DFT results

- Ca2CdSeO6 (Fm-3m, #225): DFT (PBEsol) formation energy per atom -1.7 eV per atom